Simulation summary

1. monoclinic Ca₆Se₃TeS₂ in C2/m: DFT (r2SCAN) energy of formation -2.28 eV/atom
2. HfTiFe4 in F-43m: r²SCAN+rVV10 (remark: doubtful) energy of formation -0.25 eV/atom
3. orthorhombic RhGeO₄ in Cmmm: DFT-PBEsol energy of formation -1.25 eV/atom
4. orthorhombic CdZn₄S₃Te₂ in Imm2: DFT-PBEsol energy of formation -0.57 eV/atom
5. tetragonal ZrPt₈ in I4/mmm: r²SCAN+SOC energy of formation -0.51 eV/atom
6. monoclinic Li₂CdSnTe₃Se in Cm: MACE-MPA-0 (machine-learned potential) energy of formation -0.64 eV/atom
7. RbIn2TlSe4 in P-6m2: MS2 energy of formation -0.70 eV/atom
8. orthorhombic K₃NaC₄N₄ in Fmm2: DFT (LDA) (remark: doubtful: it includes the strain energy of another functional's geometry) energy of formation -0.21 eV/atom
9. tetragonal Mg₂PbSiP₄ in I-4: MACE-MPA-0 (machine-learned potential) energy of formation -0.26 eV/atom
10. monoclinic Be₂SnGeSb₂As₂ in C2: PET-OMAD-S (machine-learned potential) energy of formation -0.03 eV/atom
11. monoclinic K₄Pd₂SO₅ in Cm: hybrid DFT (HSE06) energy of formation -0.72 eV/atom
12. monoclinic InSbSeTe₂ in C2/m: r²SCAN+rVV10 energy of formation -0.35 eV/atom
13. tetragonal Hf₄PtCo in P4/mmm: hybrid DFT (HSE06) energy of formation -0.57 eV/atom
14. tetragonal EuPtSn₂Si in I4mm: PET-OMat-S (machine-learned potential) energy of formation -0.62 eV/atom
15. trigonal In₄Al₂AsP₅ in P3m1: WC (remark: doubtful: it includes the strain energy of another functional's geometry) energy of formation -0.30 eV/atom
16. triclinic Ag₂Zn₂AlGaSe₆ in P1: BEEF-vdW energy of formation -0.58 eV/atom
17. monoclinic AgGeNS in C2/c: SevenNet-l3i5+D3(BJ) (machine-learned potential) energy of formation 0.14 eV/atom
18. triclinic Cd₆Se₂TeS₃ in P1: GAM energy of formation -0.51 eV/atom
19. 6H-Ba₃SrTa₂O₉: hybrid DFT (HSE06) energy of formation -3.10 eV/atom
20. CaY3Pt4Mg2 in C2: DFT-PBEsol energy of formation -0.96 eV/atom
21. AgIn2AsS2 in I-4m2: DFT (r2SCAN) energy of formation -0.50 eV/atom
22. rhombohedral Nb₃C₂ in R3m: DFT (r2SCAN) energy of formation -0.59 eV/atom
23. tetragonal VGe₂ (vanadium digermanide) in I4/mmm: SOGGA11 energy of formation -0.26 eV/atom
24. orthorhombic ordered Mg₀.₅Cd₀.₅Se in Pmc2₁: PET-OMAD-S+D3(BJ) (machine-learned potential) energy of formation -0.82 eV/atom
25. Cd5Zn in P-6m2: hybrid DFT (HSE06) energy of formation 0.02 eV/atom
26. monoclinic Bi₂AsS₂ in C2/m: DFT (r2SCAN) energy of formation -0.29 eV/atom
27. rhombohedral SbTlF₆ in R-3: hybrid DFT (HSE06) energy of formation -2.37 eV/atom
28. rhombohedral AgIO₃ (silver(I) iodate) in R3m: SevenNet-0+D3(BJ) (machine-learned potential) energy of formation -0.38 eV/atom; vs experiment: AgIO3 (Pca21): formation enthalpy -42.02 kcal/mol (298 K)
29. tetragonal ordered Nb₀.₅Ta₀.₅Al₃ in P4/mmm: MS-PBEl energy of formation -0.38 eV/atom
30. tetragonal Ca₂AgInSe₄ in I-42m: PET-OMAD-S (machine-learned potential) energy of formation -1.02 eV/atom
31. orthorhombic ordered ZnS₀.₇₅Te₀.₂₅ in Amm2: hybrid DFT (HSE06) energy of formation -0.80 eV/atom
32. tetragonal Sr₂PtZnN in P4/mmm: rev-vdW-DF2 energy of formation -0.53 eV/atom